Calculated properties

compound  system  functional  remark  result
free-standing HfO$_{2}$ slab (parent phase: monoclinic P21/c, orientation: (100), cation layers: 6)  at -3% biaxial strain, bare  r²SCAN+rVV10  the same calculation in HSE06 missed its lab check; the k-mesh can miss a band edge  ionization energy from the bulk VBM averaged over both surfaces 7.85 eV
isolated slab with 6 metal-atom layers built from bulk ferroelectric Pca21 Hf$_{0.5}$Zr$_{0.5}$O$_{2}$ in the (111) orientation  polar axis c, Hf and Zr in alternate planes, with 1 × (OH⁻ added on the positive face and H⁺ added on the negative face) per 45 Å² cell  one-shot HSE06 on r²SCAN+rVV10 orbitals and geometries  not checked against measurements; sensitive to the arrangement of H; the k-mesh can miss a band edge  IP of the P+ surface 7.35 eV; E$_{vac}$ − E$_{VBM}$ at the negative polar surface 6.71 eV; electron affinity (positive polarization face) 2.05 eV; EA (negative polar face) 1.41 eV; computed E$_{gap}$ (counting any surface states) 5.30 eV
free-standing ZrO$_{2}$ slab (parent phase: monoclinic P21/c, orientation: (101), cation layers: 3)  bare  one-shot HSE06 on r²SCAN+rVV10 orbitals and geometries  this method missed its lab check; it may have no barrier to the lower form; only metastable; the k-mesh can miss a band edge  ionization energy from the bulk VBM averaged over both surfaces 8.32 eV